DFT results

When an H atom (neighbours Ga at 1.67 Å (which has 3 O), Zn at 1.77 Å (3 O); nearest O at 2.67 and 2.73 Å) at an O vacancy holding one H (charge +1; as H on metal; the missing O was bonded to 2 In, 1 Ga and 1 Zn; nearest metals Ga at 1.7 Å, Zn at 2.0 Å, In at 2.6 Å, In at 2.9 Å and Ga at 3.2 Å) in low-density amorphous InGaZnO4 (5.53 g/cm³) is calculated with HSE06 on r²SCAN geometries (remark: such values missed their lab check, which had only other elements; a learned potential made the glass), the ²H C_Q is 0.078 MHz and the ηQ is 0.07.
We ran r2SCAN on an H atom (neighbours Ga at 1.53 Å (which has 3 O); nearest O at 2.46 and 2.48 Å) at interstitial H (charge -1; as H on metal; nearest metals Ga at 1.5 Å, Ga at 2.3 Å, Zn at 2.5 Å, Zn at 3.0 Å and Ga at 3.1 Å) in amorphous In-Ga-Zn oxide (In:Ga:Zn = 1:1:4) (remark: such values missed their lab check, which had only other elements; a learned potential made the glass; usually not the lowest form at this charge) and found that its ²H C_Q is 0.084 MHz and its ηQ is 0.06.
We ran LAK on r²SCAN geometries on an H atom (of a hydroxyl; nearest O at 0.979 and 1.92 Å; its O has Zn at 1.94 Å (which has 4 O), Zn at 2.07 Å (3 O), Ga at 2.34 Å (5 O)) at interstitial H (charge -1; as a hydroxyl; nearest metals Zn at 2.4 Å, Zn at 2.5 Å, Ga at 2.8 Å, Ga at 2.9 Å and Zn at 2.9 Å) in amorphous oxide with a metal composition of In:Ga:Zn = 1:3:6 (remark: such values missed their lab check, which had only other elements; a learned potential made the glass; it may ionize in a larger cell; metals trap two of the electrons, and in HSE06 such forms are almost never as stable as charge +1) and found that its ²H C_Q is 0.253 MHz and its ηQ is 0.05.
We ran LAK on r²SCAN geometries on an H atom (of a hydroxyl; nearest O at 0.984 and 2.00 Å; its O has Zn at 2.04 Å (which has 4 O), In at 2.23 Å (5 O), In at 2.41 Å (4 O)) at interstitial H (charge -1; as a hydroxyl; nearest metals Zn at 2.6 Å, In at 2.7 Å, In at 2.7 Å, Zn at 2.9 Å and In at 2.9 Å) in amorphous oxide with a metal composition of In:Ga:Zn = 2:1:2 (remark: such values missed their lab check, which had only other elements; a learned potential made the glass; it may ionize in a larger cell; metals trap two of the electrons, and in HSE06 such forms are almost never as stable as charge +1) and found that its ²H C_Q is 0.245 MHz and its ηQ is 0.03.